First-principles data

We ran HSE06 on a C$_{O}$-V$_{O}$ pair in m-HfO$_{2}$ (charge +1, spin 1/2, on the O site with 4 Hf at a mean 2.20 Å and the O site with 3 Hf at a mean 2.08 Å, about C1 symmetry, nucleus: Hf with 5 O at 2.04 to 2.17 Å and 1 C at 2.16 Å, 2.16 Å from the atom with the most spin) (remark: this charge is never the stable one; the isotropic part lacks core polarization) and found that its isotropic ¹⁷⁷Hf hyperfine coupling a is 20.2 MHz and its axial ¹⁷⁷Hf hyperfine coupling b (A∥ = a + 2b) is 4.31 MHz.